compound  space group  case  theory  lowest zone-center optical phonon frequency (negative if imaginary) [1/cm]
rhombohedral BSe  R-3m, #166  ε_biax = +1.6% in the (0001) plane, all other strains zero  r2SCAN+D3(BJ)  131.7
Ag4S3O3  P1  -2% biaxial strain in the (100) plane  r²SCAN  80.86
hexagonal Nb2Hf  P-6m2, #187  -  GGA-PBEsol  -93.07
HfTiSi4C6  Cm  -  PET-MAD-S 1.6 (machine-learned potential)  149.7
orthorhombic TaAlO4  Cmmm, #65  -  GGA-PBEsol  99.17
In2Ga3As3Sb2  R3m  -  PET-OMat-S (machine-learned potential)  29.22
rhombohedral ZnBaAsI  R-3m, #166  -  r2SCAN+D3(BJ)  25.22
rhombohedral TaLaSr2Se6  R-3, #148  -  r2SCAN+D3(BJ)-ATM  40.49